Computed values

Al6Co (space group Immm, #71), (010) slab, 3.8 Å film by GGA-PBE -> surface energy per unit area 1.08 J/m2
NiCo2TiSi2 (space group Pmc21, #26) by WC -> density of electronic states g(E) within roughly 0.4 eV on either side of the Fermi level 0.675 states/eV per atom
Hf3Si3N8 (space group R3) by HSE06@PBE -> calculated band-gap energy 4.08 eV
L12 Co3Nb (space group Pm-3m, #221), (111) slab, 8.3 Å film by GGA-PBE -> density of electronic states g(E) within roughly 0.2 eV on either side of the Fermi level 1.579 states/eV per atom
Sb2S3, two-dimensional crystal by r²SCAN -> electron affinity (EA) 4.66 eV
In2TeSe (space group R3m) by MACE-MPA-0+D3(BJ) (machine-learned potential) -> E_f -0.37 eV/atom
HfZrN2 (space group P-6m2), (11-20) surface, 4.7 Å film by GGA-PBE -> density of electronic states g(E) within roughly 0.2 eV on either side of the Fermi level 0.637 states/eV per atom
Ge7Si3 (space group Cm), neutral Ge vacancy (site 6 of 7), 30-atom cell, Si-rich by GGA-PBEsol (remark: doubtful) -> energy of formation 2.53 eV